Computed values

| Formula | Symmetry | System | Method | Remark | Result |
|---|---|---|---|---|---|
| Cs5SiP3 | Pnma | - | r²SCAN and r²SCAN+rVV10 | - | electronic permittivity 5.55; ionic permittivity 5.90; refractive index 2.36; birefringence 0.309; reflectance below the gap 0.163; electronic polarisability 46.3 Å³ per formula unit |
| KBO2 | R-3c | electrons | HSE06 + spin-orbit coupling | - | Seebeck coefficient at 900 K (doping 1e+18 per cm³) -567 μV/K; Seebeck coefficient at 900 K (doping 1e+19 per cm³) -370 μV/K; Seebeck coefficient at 900 K (doping 1e+20 per cm³) -183 μV/K |
| TiBi3Ag3S8 | R-3m | p-type transport | r²SCAN + spin-orbit coupling | The undoped crystal's own electrons and holes change the coefficient by 10 μV/K or more up to 10¹⁸ per cm³ at 600 K and up to 10¹⁹ at 900 K, and the second set's often at heavier doping and lower temperature too. Those values hang on the gap, and on giving electrons and holes the same relaxation time. r2SCAN usually makes a gap too narrow. HSE06 gives these bands a gap of 0.89 eV | highest power factor over relaxation time (300 K) 11 ×10¹⁰ W/(m K² s); highest power factor over relaxation time (600 K) 29 ×10¹⁰ W/(m K² s); highest power factor over relaxation time (900 K) 49 ×10¹⁰ W/(m K² s) |
| Rb6AlSb3 | P21/m | electrons | HSE06 + spin-orbit coupling | - | highest power factor over relaxation time (with a coefficient of at least 100 microvolt per K, 300 K) 1.9 ×10¹⁰ W/(m K² s); highest power factor over relaxation time (with a coefficient of at least 100 microvolt per K, 600 K) 6.0 ×10¹⁰ W/(m K² s) |
| BeZnS2 | P3m1 | absolute temperature 600 K | r2SCAN | - | lattice thermal conductivity 12 W/(m K); isotopically pure lattice thermal conductivity 12 W/(m K); lattice thermal conductivity in 100 nm grains 6.6 W/(m K); lattice thermal diffusivity 5.1 mm²/s; isochoric heat capacity 2.32 MJ/(m³ K); heat capacity weighted anharmonic linewidth percent of frequency 2.0 |
| Os2LaSi2 | I4/mmm | - | r2SCAN | - | highest phonon energy 51 meV |
| GeSb2Te4 | R3m | p-type transport | r²SCAN + spin-orbit coupling | The undoped crystal's own electrons and holes change the coefficient by 10 μV/K or more up to 10¹⁹ per cm³ at 300 K, up to 10²⁰ at 600 K and up to 10²⁰ at 900 K, and the second set's often at heavier doping and lower temperature too. Those values hang on the overlap, and on giving electrons and holes the same relaxation time. r2SCAN can close a real gap. HSE06 gives these bands no gap | highest power factor over relaxation time (300 K) 4.8 ×10¹⁰ W/(m K² s); highest power factor over relaxation time (600 K) 9.5 ×10¹⁰ W/(m K² s); highest power factor over relaxation time (900 K) 16 ×10¹⁰ W/(m K² s) |
| MoWO6 | Amm2 | - | r²SCAN + spin-orbit coupling | - | undoped Seebeck coefficient with scattering by density of states (900 K) -945 μV/K |